{"formula": "beta-Si3N4", "sg": "P63/m", "case": "Mn on Si's site, charge -1, spin 2, about Cs symmetry", "xc": "PBEsol on HSE06 geometries", "net spin on all the Mn atoms [electrons]": 3.39, "net spin on all the N atoms [electrons]": 0.44, "net spin on all the Si atoms [electrons]": 0.16}